When Y on Si is measured, the Schottky barrier for electrons is 0.4 eV (n-type) and the Schottky barrier for holes is 0.7 eV (p-type). Calculations on yttrium/silicon(110) with r2SCAN with HSE06 band edges yield a φBn of 0.29 eV and a φBp of 0.83 eV.